## In2AlGaO6 (Cm)
DFT-LDA results
remark: doubtful: it includes the strain energy of another functional's geometry
alloy formation enthalpy from the C2/m parent compounds InAlO3 and InGaO3: 3.707 meV/atom